{"compound": "Co3B", "space_group": "Pnma", "system": "(100) surface, 7.6 Å film", "method": "r2SCAN meta-GGA", "density of electronic states g(E) within roughly 0.2 eV on either side of the Fermi level [states/eV per atom]": 0.740, "DOS spin polarization near EF [%]": -51.46, "maximum local spin moment [μB]": 1.898}
{"compound": "HfZr2TiN4", "space_group": "P-6m2", "method": "EV93", "density of electronic states g(E) within roughly 0.2 eV on either side of the Fermi level [states/eV per atom]": 0.297}
{"compound": "GeLa3S2(001) surface", "space_group": "#71", "system": "slab thickness = 18.8 Å", "method": "rMS-RPBEl", "density of electronic states g(E) within roughly 0.2 eV on either side of the Fermi level [states/eV per atom]": 0.355}
{"compound": "Au2InZn2(100) surface", "space_group": "#127", "system": "slab thickness = 7.8 Å", "method": "r2SCAN+SOC", "density of electronic states g(E) within roughly 0.2 eV on either side of the Fermi level [states/eV per atom]": 0.323}
{"compound": "ClHLu", "space_group": "#166", "system": "2D form, 3-layer-thick film", "method": "vdW-DF-cx", "density of electronic states g(E) within roughly 0.2 eV on either side of the Fermi level [states/eV per atom]": 0.141}
{"compound": "B2Ru", "space_group": "#59", "method": "GAM", "density of electronic states g(E) within roughly 0.2 eV on either side of the Fermi level [states/eV per atom]": 0.211}
{"compound": "In6Y(100) surface", "space_group": "#125", "system": "slab thickness = 9.8 Å", "method": "DFT (PBEsol)", "density of electronic states g(E) within roughly 0.2 eV on either side of the Fermi level [states/eV per atom]": 0.535}
{"compound": "GePd2Sc2(110) surface", "space_group": "#15", "system": "slab thickness = 9.5 Å", "method": "HSE06 hybrid DFT", "density of electronic states g(E) within roughly 0.2 eV on either side of the Fermi level [states/eV per atom]": 0.442}